DFT results

crystal & symmetry & system & functional & remark & formation energy [eV] \\
\hline
NaAuPbSe2 & P-1 & neutral Au interstitial, 30-atom cell, from the pure elements & GGA-PBEsol & - & 1.36 \\
Rh3Bi2S2 & I213 & neutral S-on-Rh antisite, 28-atom cell, from the pure elements & r²SCAN & - & 1.89 \\
Nb6WC2N5 & #1 & neutral N-on-C antisite (next to 6 Nb), 28-atom cell, from the pure elements & LDA & doubtful: it includes the strain energy of another functional's geometry & -2.89 \\
Hg7ZnTe8 & Amm2 & neutral Hg vacancy (site 4 of 4), 32-atom cell, from the pure elements & HSE06 & doubtful: it includes the strain energy of another functional's geometry & 2.14 \\
intermetallic Ta2Pt9Al & #123 & neutral C interstitial, 24-atom cell, from the pure elements & BLYP & doubtful: it includes the strain energy of another functional's geometry & 3.16 \\
WMoSi4C6 & #156 & neutral missing C atom (site 5 of 6), 48-atom cell, from the pure elements & PET-OMat-S (machine-learned potential) & - & 1.57 \\
Cd2Zn3S3Se2 & #8 & neutral missing Cd atom (next to 1 S and 3 Se), 30-atom cell, from the pure elements & r²SCAN & - & 3.19 \\
TaPt2S3Se3 & #156 & neutral missing Pt atom (site 2 of 2), 36-atom cell, from the pure elements & r²SCAN & doubtful: it includes the strain energy of another functional's geometry & 3.58 \\
intermetallic FePtPdNi5 & #123 & neutral missing Pt atom, 32-atom cell, from the pure elements & GGA-PBEsol & - & 1.48 \\
La2Pd3TiGe4 (lanthanum palladium titanium germanide) & #115 & neutral Pd-on-Ge antisite (site 1 of 3), 30-atom cell, from the pure elements & PET-MAD-S 1.6 (machine-learned potential) & - & 0.24 \\
Ga3Al3P4Sb2 & #8 & neutral Sb-on-P antisite (site 3 of 4), 36-atom cell, from the pure elements & GGA-PBEsol & - & 0.85 \\
Ga3Al3As2Sb4 & #25 & neutral Ga-on-Sb antisite (site 1 of 3), 24-atom cell, from the pure elements & r²SCAN & doubtful & 1.74 \\
Tl2CO3 & C2/m & neutral O interstitial, 36-atom cell, from the pure elements & GGA-PBEsol & - & 0.21 \\
Cd3HgZn4S8 & Pm & neutral Hg-on-Zn antisite (site 3 of 4), 32-atom cell, from the pure elements & r²SCAN & - & 1.37 \\
Sc2IrBiO8 (scandium iridium bismuth oxide) & #65 & neutral Ir-on-Sc antisite, 24-atom cell, from the pure elements & r2SCAN+rVV10 & not the ground state & 7.71 \\
intermetallic FeRhNi6 & #187 & neutral Fe-on-Ni antisite (site 2 of 2), 24-atom cell, from the pure elements & SevenNet-l3i5 (machine-learned potential) & - & -0.15 \\
In4PSb3 & #160 & neutral Sb self-interstitial, 32-atom cell, from the pure elements & GGA-PBEsol & doubtful: a label or description may not fit the structure that was computed & 1.97 \\
SrMg8Zn4 & C2/m & neutral Zn-on-Mg antisite (12-fold site), 26-atom cell, from the pure elements & MS-PBEl & doubtful: it includes the strain energy of another functional's geometry & -0.15 \\
intermetallic Hf3Pd2Al7 & #12 & neutral missing Hf atom (16-fold site), 36-atom cell, from the pure elements & GGA-PBEsol & doubtful: it relaxed to a cell whose proportions differ from the given one's by over 8% & 3.48 \\
WSeTe & #59 & neutral missing Se atom, 24-atom cell, from the pure elements & r2SCAN+rVV10 & - & 3.36 \\
InGaN2 (indium gallium nitride) & #7 & neutral missing Ga atom (site 1 of 2), 32-atom cell, from the pure elements & r2SCAN+D3(BJ)-ATM & - & 7.52 \\
Ga8As3Sb5 & #6 & neutral missing Ga atom (site 3 of 8), 32-atom cell, from the pure elements & MACE-MPA-0 (machine-learned potential) & - & 2.04 \\
MgYSc2O & P4/mmm & neutral O vacancy, 30-atom cell, from the pure elements & LDA & doubtful: it includes the strain energy of another functional's geometry & 7.22 \\
intermetallic VWCr2 & #123 & neutral missing vanadium atom, 32-atom cell, from the pure elements & PET-OMat-S (machine-learned potential) & - & 4.25 \\